First-principles data

Within PBEsol on HSE06 geometries, Se on As's site next to interstitial H in zinc-blende GaAs (F-43m) (charge +1, spin 1/2, about C3v symmetry, nucleus: As with 4 Ga at 2.44 to 2.45 Å, 8.56 Å from the atom with the most spin, mean of 3 alike) (remark: this charge is never the stable one) is found to have an arsenic-75 quadrupolar coupling constant C$_{Q}$ of -6.38 MHz and an integrated spin magnetization in the atom's Voronoi volume of 0.014 electrons.